DFT results

PET-OMAD-S (machine-learned potential) gives tetragonal LiScPd$_{2}$ in P4/mmm a shear modulus (VRH average) of 43.01 GPa, an E$_{VRH}$ of 113.2 GPa, a highest zone-center phonon frequency of the computed cell of 413.3 cm⁻¹, a Poisson's ratio from the Hill-averaged bulk and shear moduli of 0.317, a v$_{L}$ (polycrystal) of 4.700 km s⁻¹ and a transverse acoustic velocity v$_{T}$ in polycrystalline form of 2.435 km s⁻¹.

HSE06 predicts that orthorhombic W$_{2}$N in Pnnm (remark: doubtful: it includes the strain energy of another functional's geometry) has an E$_{f}$ of 0.0 eV/atom. In the lab, W2N (Fm-3m) shows a formation enthalpy of -17 kcal/mol (298 K).

r²SCAN+D3(BJ) gives γ-InSe (-1% equibiaxial strain in (0001)) (remark: without LO-TO splitting) a highest phonon wavenumber at q = 0 (without LO–TO splitting) of 233 cm⁻¹. As measured, unstrained InSe (γ (3R), R3m) has a highest zone-centre phonon of 225 cm⁻¹ (single crystal, A1 nonpolar mode, Raman scattering).

r²SCAN gives orthorhombic Hg$_{3}$ZnSeTe$_{3}$ in Pmm2 a lowest optical phonon frequency at Γ (imaginary shown as negative) of 17.03 cm⁻¹.

PBEsol+DMFT predicts that tetragonal Mo$_{2}$Si in I4/mcm has a largest local d moment surviving at long times in the paramagnet of 0.083 μ_B, a max. d-shell μ$_{inst}$ of 1.764 μ_B and a QP mass enhancement of 1.118.

MACE-MPA-0 (machine-learned potential) predicts that triclinic TeSe$_{3}$O in P1 has a bulk modulus B of 10 GPa.

PBEsol predicts that MgLaSn in I4/mmm has an elastic stiffness constant C$_{44}$ of 24.65 GPa, a directionally averaged bare plasma frequency of 2.561 eV, an ω$_{p}$ (basal plane) of 2.776 eV, an ω$_{p}$ ∥ c of 2.064 eV, a direction-averaged ρλ of 27.27 10⁻¹⁶ Ω m² and a bulk resistivity × MFP, basal plane of 25.15 10⁻¹⁶ Ω m².

rVV10 predicts that 1T-HfTe2 in P-3m1 (at 0.5 GPa) has an average volume per atom of 31 Å^3/atom.